Calculated properties

r²SCAN gives the (221) surface plane of orthorhombic Mn2Pt5Ga [Cmmm] a surface energy of 1.66 J/m².
r²SCAN predicts that hexagonal ZrRh3Ge2 [P6_3/mmc] has a volume of 15.3 Å³ per atom.
GGA-PBEsol predicts that the (20-21) surface of LaNi3Cu2 [P6/mmm] (no spin) has a work function of 3.92 eV.
r2SCANh predicts that tetragonal LaY7V8O32 [I-4] has a formation energy of -3.28 eV per atom.